Computed values

HSE06 on r2SCAN+rVV10 geometries run on Zn/Si co-substituted AlN in the layered hexagonal phase, kept flat, with cation-site fractions of 16.7% and 16.7%, respectively, clamped to the wurtzite phase's (0001) plane at -3% biaxial strain, one quasi-random Al32Zn8Si8N48 cell (remark: not checked against measurements) finished: relative energy with respect to the wurtzite film = 686.2 meV per formula unit